Computed values

formula, space group, case, theory, remark, result
aqueous-phase Si–N bond breaking by H3PO4 in silicon nitride modeled by the Si(OH)3-NH2 cluster, -, "2 further explicit waters, etchant at 1 mol/L, associative path", r2SCAN-D4/SMD//B3LYP-D4, this method missed its lab check, ΔG_RC relative to isolated reactants (T = 25 °C) -25.5 kJ/mol; Gibbs free energy change at 25 °C from the separated reactants to transition state 1 (Si-O bond-forming step) -13.0 kJ/mol; free energy of the adduct intermediate relative to the isolated reactants at 25 °C -42.4 kJ/mol; ΔG(isolated reactants → transition state 2) for cleavage of the Si–N bond at 25 °C -15.3 kJ/mol; ΔG(separated reactants → product complex) at 25 °C -80.4 kJ/mol
nitrogen-on-oxygen substitutional defect in amorphous indium-gallium-zinc oxide (In:Ga:Zn molar ratio of 2:1:1), -, "at an O site originally bonded to Ga at 1.79 Å, Zn at 1.93 Å, In at 2.08 Å", HSE06 hybrid DFT, "a learned potential made the glass; not checked against measurements, and a related check on crystals missed; one site in one model", E(+/-) - E_VBM 2.03 eV
"H–Kr pair (neutral atoms, isolated)", -, "lowest electronic state found, relative to the separate atoms", scalar-relativistic ωB97M-V, not checked against measurements, pair interaction energy at an interatomic distance of 0.25 Å 468.6 eV; pair interaction energy at an interatomic distance of 0.3 Å 314.5 eV; pair interaction energy at an interatomic distance of 0.35 Å 223.5 eV; pair interaction energy at an interatomic distance of 0.4 Å 165.4 eV; pair interaction energy at an interatomic distance of 0.45 Å 125.5 eV; pair interaction energy at an interatomic distance of 0.5 Å 96.51 eV
fluorine interstitial solute in the (101)[010] symmetric tilt grain boundary of the θ-CuAl2 phase, -, one solute atom per 0.92 nm², GGA-PBEsol, not checked against measurements; a lower structure of the clean boundary exists, "segregation energy at the most stable site, relative to an interstitial site in bulk CuAl2 (negative = favourable) -0.48 eV"
aluminium nitride, P63mc, "ordered substitutional alloy with Ca occupying 1/8 of the Al sites, wurtzite structure, neutral Al7CaN8 cell of symmetry Cm, in shear on (10-10) along [-12-10], other stresses relaxed", HSE06 on r2SCAN geometries, "not checked against measurements; the cell distorts with no load, and only one orientation of that was followed; earlier instabilities weren't tested", τ_ideal (est. at r2SCAN γ_peak) 11.5 GPa
a-GaZnO (Ga:Zn = 2:1), -, "O vacancy (charge +1; the missing O was bonded to 2 Ga and 1 Zn; nearest metals Zn at 1.9 Å, Ga at 2.1 Å, Ga at 2.3 Å, Ga at 3.5 Å and Zn at 3.8 Å)", r2SCAN meta-GGA, not checked against measurements; a learned potential made the glass; this form is never the stable one in HSE06, "root-mean-square width of the entire electron spin resonance spectrum arising from indium, gallium and hydrogen hyperfine interactions 59.4 mT; overall ESR hyperfine broadening from In, Ga and H nuclei (standard deviation σ, single dominant nucleus excluded) 2.8 mT; spin PR (fraction of the ~170-atom supercell) 0.042"
amorphous In-Ga-Zn oxide (In:Ga:Zn = 2:1:3), -, "In atom (bonded to 6 O; 3.96 Å from the defect) at interstitial H (charge -1; as H on metal; nearest metals Zn at 1.6 Å, Zn at 1.7 Å, In at 2.9 Å, In at 3.1 Å and Zn at 3.3 Å)", r2SCAN meta-GGA, "such values missed their lab check, which had only other elements; a learned potential made the glass; usually not the lowest form at this charge", ¹¹⁵In C_Q 284 MHz; asymmetry parameter η of the electric field gradient tensor 0.38
amorphous HfO2 with 6.7 OH per 100 Å² of surface, -, "reaction Ru(tmm)(CO)3 → Ru(tmm)(CO)2* + CO (Ru(tmm)(CO)3 = tricarbonyl(trimethylenemethane)ruthenium) at a full inhibitor layer of acetic acid (bound by AcOH + OH* → C2H3O2* + H2O; 6.7 per nm²), less one molecule per cell,, 1.19 nm² cell", HSE06-D3(BJ)//r2SCAN+rVV10, "not checked against measurements; a surface atom is drawn up, over an unknown barrier; from a constrained structure, not a true saddle; one patch of a glass that a learned potential made", "ΔE‡ relative to the separated reactants 4.55 eV; activation barrier relative to the adsorbed state 5.10 eV; ΔE‡ shift of the TS level by the inhibitor (inhibited − uninhibited, best site on each) 3.83 eV"
an adlayer of NO on Mo(110), -, 1.12 nm² cell, optB88-vdW//rev-vdW-DF2, -, "E_ads per adsorbate at 0.9 nm⁻² (average, negative = bound) -3.80 eV; E_ads per adsorbate at 3.6 nm⁻² (average, negative = bound) -3.86 eV; E_ads per adsorbate at 5.3 nm⁻² (average, negative = bound) -3.67 eV; E_ads per adsorbate at 7.1 nm⁻² (average, negative = bound) -3.41 eV; E_ads per adsorbate at 8.9 nm⁻² (average, negative = bound) -3.08 eV; E_ads per adsorbate at 10.7 nm⁻² (average, negative = bound) -2.88 eV"
rhombohedral IGZO, R3m, Nb_Ga, r2SCAN with HSE06 band edges, a further charge may be stable, highest stable charge state 2 e; lowest thermodynamically stable charge state 0.00 e
[Fe(C6H5O3)(H2O)4]2+ cation in aqueous media, -, "octahedral, sextet, ligand bound by 1 carbonyl O and 1 phenolic O; ligand, in any protonation state: maltolate", ωB97M-V/SMD//B3LYP-D4 with no outer waters, -, Wiberg bond order from Fe to the ligand's phenolic O 0.53; Wiberg bond order from Fe to the ligand's carbonyl O 0.32; minimum iron–water Wiberg bond index 0.20; maximum iron–water bond order (Wiberg) 0.22
pristine Co(0001), -, "isopropoxodimethylaluminium adsorbed, 0.84 nm² cell", transition-state theory on optB88-vdW//r2SCAN+rVV10, not checked against measurements, activation energy of non-dissociative desorption at 250 °C (Arrhenius) 1.64 eV; log10(k_des/s⁻¹) for molecular desorption at 150 °C -1.1; log10(k_des/s⁻¹) for molecular desorption at 250 °C 2.7; log10(k_des/s⁻¹) for molecular desorption at 350 °C 5.2; log10(k_des/s⁻¹) for molecular desorption at 450 °C 7.0
Cl solute at the fcc Cu Σ7 (321)[-111] STGB, -, "substituting for Cu, 1.05 solute atoms per nm²", PBEsol + Landauer transport, the same calculation in r2SCAN missed its lab check on pure metals' clean boundaries; may not be converged, "RA_doped − RA_clean 0.144 fΩ m²; ASR (area-specific resistance) 0.300 fΩ m²; average probability of electron reflection 25.6 %; area-normalised Landauer conductance, G/A 0.8528 ×10¹⁵ S/m²"
gas-phase dissociative ionization e⁻ + Ru(C2Me2)(CO)4 → Ru(C2Me2)(CO)3⁺ + CO + 2 e⁻, -, C2Me2: 2-butyne, PBE0-D3(BJ)//ωB97X-D3(BJ), not checked against measurements, thermodynamic energy threshold E_thr at 0 K 8.30 eV
gaseous SO2I2, -, name: diiododioxosulfur, ωB97M-V without VV10//ωB97X-D3(BJ), not checked against measurements, mean static electronic polarisability 15.2 Å³
"P–Ti pair (neutral atoms, isolated)", -, "lowest electronic state found, relative to the separate atoms", scalar-relativistic ωB97M-V, not checked against measurements, pair interaction energy at an interatomic distance of 0.15 Å 11370.0 eV; pair interaction energy at an interatomic distance of 0.2 Å 6513.4 eV; pair interaction energy at an interatomic distance of 0.25 Å 4148.6 eV; pair interaction energy at an interatomic distance of 0.3 Å 2822.5 eV; pair interaction energy at an interatomic distance of 0.35 Å 1926.7 eV; pair interaction energy at an interatomic distance of 0.4 Å 1353.7 eV